According to GGA-PBEsol, the band of the rock of CH3 bonded to N (mixed with the antisymmetric N-C stretch of CH3 bonded to N; the 2nd highest in wavenumber of 3 such; 8 modes per cell) at the reacting site after the step O-H* + Mo(NMe2)4 → O-Mo(NMe2)3* + HNMe2 on SiO$_{2}$(101) (α-cristobalite, 4.9 single silanols/nm²) (1.6 nm² supercell) (remark: not checked against measurements; the product may have lower forms; rough, from few k-points) has an infrared intensity (per cell, summed over both in-plane directions) of 39 km/mol.